MgO in Fm-3m, Pb(Mg), spin-polarized, total moment 0 μB at charge state +2 and 1 μB at charge state +1
functional: HISS + one-dimensional multiphonon theory with HSE06 coupling
remark: other routes probably dominate; such values missed their lab check badly, and real capture can be far faster
direct multiphonon capture cross-section at 300 K (electron capture at charge +2): 1.6e-18 cm²

reaction Ti(CH3CH(CH3)O)2* → Ti(CH3CH(CH2)O)(CH3CH(CH3)O)* + H* on Si/Ti-terminated C54-TiSi2(131) (axes a < b < c)
functional: RPBE//rev-vdW-DF2
remark: the barrier may be too low, as DFT didn't follow the whole path
activation barrier from the adsorbed reactant: 0.93 eV

a shorted capacitor of polar (Pca21) Hf0.5Zr0.5O2 (001) between NbN(001) electrodes, 8 cation planes thick, ordered alloy, rock-salt NbN strained to fit the film, abrupt single-domain model, polarization counted from cubic fluorite
functional: PBEsol with a finer k-mesh on r2SCAN+rVV10 geometries
remark: the same calculation in HSE06 missed its lab check; the electrode is strained by up to 6.6%; the film became distorted at an interface
electron barrier (interface that the polarization points away from): 2.05 eV
electron barrier (interface that the polarization points toward): 0.94 eV
hole barrier (interface that the polarization points away from): 1.99 eV

interstitial H in amorphous In-Si oxide (In:Si = 14:1), 152-atom sample no. 1
functional: HISS
remark: a learned potential made the glass; the activation energy is too high, to judge by measurements on In-Ga-Zn oxides
long-range migration barrier from the deepest site (charge +1): 1.38 eV

VN in P-6m2, Y(V)
functional: PBEsol on r2SCAN geometries
remark: not checked against measurements; a structure wasn't relaxed in its final electronic state
solution energy (against bulk Y and bulk V): 3.87 eV

a-In–Ga–Zn–O with cation ratio In:Ga:Zn = 3:1:1, In atom (bonded to 6 O at 2.11 to 2.35 Å), pristine, quenched model 7
functional: LAK on r2SCAN geometries
remark: such values missed their lab check, which had only other elements; a learned potential made the glass
quadrupole coupling C_Q of ¹¹⁵In: -133 MHz

reactant complex of the gas-phase oxidative addition Ru(chd)(CO)2 + PH3 → RuH(PH2)(chd)(CO)2, singlet; chd: 1,3-cyclohexadiene
functional: r2SCAN-D4//ωB97X-D3(BJ)
remark: not checked against measurements
enthalpy at 298 K relative to the separated reactants: -150.1 kJ/mol

zircon (ZrSiO4), nearest-neighbor La(Zr)–Y(Zr) pair, charge 0, spin 1, about C1 symmetry, nucleus: Y with 8 O at 2.20 to 2.62 Å, part of the defect, 6.04 Å from the atom with the most spin
functional: PBEsol on HSE06 geometries
remark: the defect's images may have set the spin's place
net spin on the atom (in its Voronoi cell): 0.000 electrons

intermediate in the aqueous oxidation of the Si-H bond of SiH(GeH3)2-H (a cluster model of SiGe) by H2O2 with F⁻, 3 further explicit waters, etchant at 1 mol/L, its parts already together, multistep oxidation; at this point: adduct
functional: B3LYP-D4/C-PCM
Si-H distance (bond to the leaving group): 1.490 Å
Si-O distance (new bond): 1.915 Å
angle between the new bond and the bond to the leaving group: 90 degrees

3C-SiC (F-43m) with O on 6.25% of the Si sites (3.0×10²¹ cm⁻³), periodic array of neutral dopants, at the undoped r2SCAN lattice, site symmetry mm2, no spin-orbit coupling
functional: r²SCAN
remark: not checked against measurements; other states lie between the host-like edges
calculated change in the band gap on doping (between the host-like band edges): 0.410 eV

α-cristobalite SiO2(101) surface with 4.9 single silanol groups per nm², band of the umbrella of CH3 bonded to N (4 modes per cell) at the reacting site after the step O-SiMe3* + SiH(NMe2)3 → O-SiH(NMe2)2* + SiMe3(NMe2) (earlier: SiMe3(NMe2) binds at O-H and loses NMe2 as HNMe2), simulation cell of 1.6 nm²
functional: GGA-PBEsol
remark: not checked against measurements; the product may have lower forms; rough, from few k-points
infrared intensity (per cell, summed over both in-plane directions): 11 km/mol

the reaction Pt(CH2CHCH2)2* → Pt(CH2CHCH2)* + CH2CHCH2* on Si-terminated PtSi(011) (axes b < a < c) precovered with 5.7 Cl per nm², 1.58 nm² cell
functional: r2SCAN+rVV10//rev-vdW-DF2
remark: the same calculation in rev-vdW-DF2 missed its lab check on clean surfaces' barriers; the saddle is mainly another motion than the bond's breaking
activation barrier from the adsorbed reactant: 0.51 eV
energy of the transition state relative to the gas-phase reactant: -0.32 eV
energy of the transition state less that on the clean surface, both relative to the gas: 3.56 eV

clean GaN(10-10) surface, F atom (bonded to W; F-W 1.95 Å; one of 2 alike) of intact adsorbed WF6, θ = 1.01 nm⁻²
functional: r2SCAN+rVV10
remark: partly dissociated, with a bond stretched by over 18%
height above the adsorbate-free surface's top heavy atom: 1.8 Å

protolytic cleavage of a ligand from InCl3 by HN(CH3)2 yielding In(N(CH3)2)Cl2 and HCl in the gas phase
functional: collision-limit rate theory on PW6B95-D3(BJ)//ωB97X-D3(BJ)
remark: the same calculation in ωB97M-V missed its lab check on rates; no saddle was found, and the real rate may be far lower; the pair may be trapped as a complex
log10 of an upper bound on the rate constant in cm³ molecule⁻¹ s⁻¹ (100 °C, high-pressure limit): -22.8
log10 of an upper bound on the rate constant in cm³ molecule⁻¹ s⁻¹ (200 °C, high-pressure limit): -20.1
log10 of an upper bound on the rate constant in cm³ molecule⁻¹ s⁻¹ (300 °C, high-pressure limit): -18.4
log10 of an upper bound on the rate constant in cm³ molecule⁻¹ s⁻¹ (400 °C, high-pressure limit): -17.1

the reaction Ru(C2H5)Cp(CO)2* + O* → Ru(CH3CH)Cp(CO)2* + OH* on Ru(10-11)
functional: r2SCAN+rVV10//rev-vdW-DF2
remark: this method puts whole depositions too far uphill; an adsorbate's ring lies on the surface, and has nearly left its metal
reaction energy (each species adsorbed separately): -0.58 eV

tetragonal GeO2, nearest-neighbor F(O)–Sb(Ge) pair, charge 0, atom: F with 2 Ge at 1.88 to 1.95 Å, 1 Sb at 2.35 Å and 3 O at 2.37 to 2.43 Å, part of the defect
functional: r2SCAN ΔSCF
remark: such values missed their lab check, which had only other elements
core-level F 1s binding-energy shift (relative to F on O's site at charge +1): -1.22 eV
initial-state part of the F 1s shift (relative to F on O's site at charge +1): -1.19 eV
final-state (screening) part of the F 1s shift (relative to F on O's site at charge +1): -0.03 eV

gaseous TaH2Br3
functional: ωB97X-D3(BJ)
dipole moment: 0.52 D

reaction TiCpCl3* → TiCl3* + (Cp)* on Al-terminated Al3Ti(110) precovered with 17.1 H per nm², A = 1.4 nm²
functional: r2SCAN+rVV10//rev-vdW-DF2
remark: the same calculation in rev-vdW-DF2 missed its lab check on clean surfaces' barriers; the layer rearranges into a higher form than its reference, and a lower one may exist; the search may have missed a lower arrangement of the layer; the path may rise further; any barrier to entering the layer is left out; only an estimate, as no saddle converged
energy of the transition state relative to the gas-phase reactant: -0.11 eV

Ag in Fm-3m, cadmium diffusion via vacancies, substitutional on the Ag site, paired with V_Ag
functional: PBEsol on r2SCAN geometries
remark: the same calculation in r2SCAN missed its lab check on differences between solutes
activation energy of diffusion with equilibrium vacancies: 1.69 eV
activation energy of diffusion at a fixed vacancy concentration: 0.70 eV

monoclinic ZrO2, nearest-neighbor Cl(O)–H(i) pair, charge -1, spin 1/2, on the O site with 3 Zr at a mean 2.09 Å, about C1 symmetry, nucleus: Zr with 7 O at 2.05 to 2.34 Å and 1 Cl at 3.28 Å, 4.02 Å from the atom with the most spin
functional: PBEsol on HSE06 geometries
remark: hardly checked against measurements for such a metal; much of the isotropic part may be the PAW potential's error; the isotropic part is numerically unsure by about 3 MHz; the orbital term is left out, and may be large; the isotropic part lacks core polarization
isotropic ⁹¹Zr hyperfine coupling a: 5.24 MHz

reaction of the F⁻ anion with In(OH)2(H2O)–NHIn(OH)2(H2O) (model compound for InN) that cleaves the In–N linkage in water, 3 added explicit waters, c(etchant) = 1 mol/L, via initial addition of the new group to the metal
functional: ωB97M-V/SMD//B3LYP-D4
remark: this method missed its lab check; includes the metal's uptake of water; the metal may hold too few waters; forms with a further bridge, which can be much lower, were left out
Gibbs energy of the reactant complex relative to the separated reactants (25 °C): -24.8 kJ/mol
Gibbs energy of the first transition state relative to the separated reactants (In-F forms, 25 °C): 3.5 kJ/mol
Gibbs energy of the second transition state relative to the separated reactants (In-N breaks, 25 °C): 28.5 kJ/mol
Gibbs energy of the product complex relative to the separated reactants (25 °C): -42.4 kJ/mol

RuSi in Pm-3m, in shear on (112) along [-1-11], other stresses relaxed
functional: GGA-PBEsol
remark: the same calculation in r2SCAN missed its lab check; in r2SCAN an instability sets in before the peak
ideal shear strength (first peak of the true stress): 18.5 GPa

HfZrO4 in Pc, vacancy of O next to a vacancy of O, on the O site with 2 Hf + 1 Zr neighbours at a mean 2.11 Å and the O site with 2 Hf + 2 Zr neighbours at a mean 2.19 Å, net spin 1 μB at charge -1 and 0 μB at charge -2, in a metastable form at charge -1
functional: r²SCAN
remark: one charge is never the lowest (negative U)
mass-weighted displacement ΔQ between the charge states (-1/-2): 4.82 amu^½ Å
largest displacement of an atom between the charge states (-1/-2): 0.43 Å

initially bare GaAs(110), after adsorbing 22.2 F per nm², removal of one surface atom as GaF3(g), 1.35 nm² cell
functional: r2SCAN+rVV10
remark: not checked against measurements; a rebuilt layer, which a real surface needn't reach; an upper bound
removal energy (at the easiest site found, with any ligands taken from the surface): 3.17 eV

reaction IrO(Cp)* → Ir(Cp)* + O* on Ir(100)
functional: rev-vdW-DF2
remark: this method missed its lab check; an adsorbate's ring lies on the surface, and has nearly left its metal
activation barrier from the adsorbed reactant: 0.60 eV

gaseous Mo(CO)5(OH2), name: aquapentacarbonylmolybdenum
functional: binary-encounter-Bethe (BEB) theory on G0W0 levels//ωB97X-D3(BJ)
remark: not checked against measurements
total electron-impact ionization cross section at 50 eV: 22.1 Å²
total electron-impact ionization cross section at 70 eV: 24.1 Å²
total electron-impact ionization cross section at 100 eV: 24.2 Å²
total electron-impact ionization cross section at 200 eV: 20.2 Å²
total electron-impact ionization cross section at 500 eV: 12.4 Å²
total electron-impact ionization cross section at 1000 eV: 7.66 Å²

amorphous In-Ga-Zn oxide (In:Ga:Zn = 5:1:6), O atom (bonded to 3 In and 1 Ga at 1.87 to 2.39 Å), defect-free, quenched sample 7
functional: LAK on r2SCAN geometries
remark: such values missed their lab check; a learned potential made the glass
quadrupole coupling C_Q of ¹⁷O: 2.55 MHz

rutile-phase TiO2 doped substitutionally with 1 Nd in place of Ti and interstitially with 1 H per 16 formula units, space group P1, lowest-energy configuration sampled, fully relaxed at zero pressure, a ≤ b in the parent rutile frame
functional: DFT-LDA
remark: not checked against measurements; the rutile cell is partly reconstructed; the rutile cell can't hold a distortion that may lower it; undoped rutile TiO2 comes out much too soft; includes local shifts around the defects
mean polar displacement of Ti along a: 0.004 Å
mean polar displacement of Ti along b: 0.026 Å
mean polar displacement of Ti along c: 0.024 Å

a-In–Ga–Zn–O with cation ratio In:Ga:Zn = 2:1:2, O atom (bonded to 2 Ga and 2 Zn at 1.90 to 2.05 Å), pristine, quenched model 6
functional: LAK on r2SCAN geometries
remark: such values missed their lab check; a learned potential made the glass
quadrupole coupling C_Q of ¹⁷O: -2.28 MHz

m-HfO2(001)/a-SiO2 heterostructure, Hf atom (bonded to 6 O at 2.05 to 2.39 Å; 2.0 Å from the defect's centre; 6.3 Å into the monoclinic HfO2 from the other interface) at an O vacancy (charge 0; 5.9 Å into the monoclinic HfO2 from the interface) in a stack
functional: PBEsol ΔSCF on HSE06 geometries
remark: atoms' shifts narrowly missed their lab check; one small model of the interface; the frozen core made Hf's shifts 21% too large in test molecules
core-level Hf 4f binding-energy shift (relative to the same atom without the defect): -0.37 eV
initial-state part of the Hf 4f shift (relative to the same atom without the defect): 0.01 eV
final-state (screening) part of the Hf 4f shift (relative to the same atom without the defect): -0.38 eV

wurtzite GaN alloyed with Be and Ti at 4.17% and 4.17% of the cation sites, respectively, cell relaxed to zero stress, single Ga44Be2Ti2N48 SQS, all units switched together via the layered hexagonal phase
functional: r2SCAN+rVV10
remark: not checked against measurements
switching barrier: 435.5 meV per formula unit
energy of the reversed state relative to the start, with the dopants left in place: -0.8 meV per formula unit
spontaneous polarization (half the charge switched along c): 134.5 μC/cm²

one Xe atom on free-standing monolayer h-BN with a 13-atom hole (the three rings about one B) whose 9 rim atoms each carry one H, at the TS for diffusion through the layer
functional: r2SCAN+rVV10
remark: within the noise
harmonic wavenumber of the guest with the sheet held still (highest mode): 63 cm-1
harmonic wavenumber of the guest with the sheet held still (2nd highest mode): 61 cm-1
real wavenumber along the path with the sheet held still: 24 cm-1